Computed values

DFT (r2SCAN) predicts that Mg2Hf2PdCdB6 (space group P3m1) has a magnetization M of 0.0 μB per atom. hybrid DFT (HSE06) gives wolframite-type indium vanadate (space group P2/c) a magnetization M of 0.0 μB per atom. DFT (r2SCAN) gives HgAlSbTe (space group R3m) a magnetization M of 0.0 μB per atom. r²SCAN+rVV10 predicts that Au2PbP2 (space group Cmcm) has a magnetization M of 0.0 μB per atom. hybrid DFT (HSE06) gives Zn3WN4 (space group Pmn2_1) a magnetization M of 0.0 μB per atom. r²SCAN+U gives Ni5GeO8 (space group R-3m) a magnetization M of 0.0 μB per atom. DFT (r2SCAN) gives zinc molybdate (space group C2/m) a magnetization M of 0.0 μB per atom. r²SCAN+U+rVV10 predicts that Li2VF6 (space group R-3) (remark: the magnetic order is undecided) has a magnetization M of 0.1 μB per atom.